When P_{C} (site 1 of 2) in C (space group R-3m, #166) (1 in 64) is calculated with LDA (remark: doubtful: it includes the strain energy of another functional's geometry), the ΔE_sub is 3.27 eV.

When V_{Na} (q = 0) in Na2CrO4 (space group I-42m, #121) (28-atom cell) is calculated with r2SCAN, the calculated largest energy gap near the Fermi level is 3.196 eV and the calculated energy gap between occupied and unoccupied states is 0.000 eV.

We ran HSE06 on a neutral Bi vacancy (site 2 of 2) in Sr8PtBi5 (space group I-4) (28-atom cell, from the pure elements) (remark: doubtful: it includes the strain energy of another functional's geometry) and found that its formation enthalpy is 1.11 eV.

When a neutral vanadium-on-Pd antisite in VPt4Pd2 (space group C2/m, #12) (28-atom cell) is calculated with r2SCAN+SOC, the density of states within about 0.4 eV of the Fermi energy is 0.944 states/eV per atom.

We ran PBEsol+D3(BJ) on V_{Sn} (q = 0) (site 4 of 7) in ordered Sn0.5Ge0.5 (space group R3m, #160) (42-atom cell) and found that its density of states within about 0.4 eV of the Fermi energy is 0.228 states/eV per atom.

When RuI3 (space group R-3, #148) is calculated with PBEsol+DMFT, the maximum long-time d-shell magnetic moment in the paramagnetic phase is 0.561 μB, the maximum short-time (τ = 0) d-shell moment is 1.464 μB and the ratio of the quasiparticle effective mass to the band mass is 1.581.

When Sc2MoGa5 (space group I4mm, #107) is calculated with PBEsol+DMFT, the maximum long-time d-shell magnetic moment in the paramagnetic phase is 0.100 μB, the maximum short-time (τ = 0) d-shell moment is 1.769 μB and the ratio of the quasiparticle effective mass to the band mass is 1.042.

When Se substituting for As (next to 3 Al and 1 Ga) in GaAl5As3Sb3 (space group P3m1) (1 in 12) is calculated with PBEsol, the calculated energy gap between occupied and unoccupied states is 0.000 eV.

We ran PBEsol on TiV5Mo2 (space group I4/mmm, #139) and found that its density of states within about 0.4 eV of the Fermi energy is 1.412 states/eV per atom.

When ilmenite-type LiNbO3 (space group R-3, #148) is calculated with DSH, the calculated largest energy gap near the Fermi level is 6.804 eV and the calculated energy gap between occupied and unoccupied states is 6.804 eV. In experiments on LiNbO3 (phase not stated), the band gap is 4.19 eV (6 K, indirect, optical absorption).

When Al_{B} in CaB12Sn (space group Fm-3m, #225) (1 in 48) is calculated with SevenNet-l3i5 (machine-learned potential), the ΔE_sub is 1.85 eV.

We ran PBEsol on the FeBi2(101) surface (space group I4/mcm, #140) (6.5 Å film) and found that its surface energy γ is 0.51 J/m2.